The (100) surface plane of InGaAs2 (indium gallium arsenide) [P-4m2] (t_film = 14.5 Å) was studied in HSE06, where its calculated energy band gap equals 1.18 eV. Experimentally, Ga0.5In0.5As (alloy) has a band gap of 0.8 eV (polycrystal, 100 K, direct, n = 5e16 to 2.5e18 cm-3, photoconductivity).
Within LDA, MgAg2GeS4 [I-4] is found to have a calculated smallest valence-to-conduction band gap at the same k-point of 1.145 eV.